Calculated properties

At the r2SCAN+rVV10 level, polar orthorhombic (Pca21) HfO2 with La on 6.25% of the cation sites and compensating vacancies on 1.56% of the O sites, with the dopants filling adjacent cation planes in turn, normal to the polar phase's b axis (stress-free, Hf30La2O63 cell, uniform polarization reversal with oxygen crossing the cation planes, through Pbcm) (remark: not checked against measurements) shows an activation barrier for ferroelectric switching of 163.3 meV per formula unit, an energy of the switched state referenced to the as-built state, dopants staying on the same sites of -0.1 meV per formula unit and a half the switched polarization along c of 66.9 μC cm⁻².